First-principles data

HfF$_{4}$(100) surface with one added formula unit of HfF$_{4}$, ligand transfer F* + TiCl4 → Cl* + TiFCl3, which hands Cl to the added Hf atom (originally bonded to 6 F), 1.52 nm² surface cell by r²SCAN+rVV10 → chlorine-hafnium distance in the transition-state geometry, for the bond that forms 2.36 angstrom, titanium-fluorine distance in the transition-state geometry, for the bond that forms 1.96 angstrom, interatomic Ti-Cl distance in the activated complex (bond cleaved by the reaction) 3.45 angstrom, interatomic F-Hf distance in the activated complex (bond cleaved by the reaction) 2.11 angstrom, lower bound on the imaginary frequency of the transition state 22 cm^-1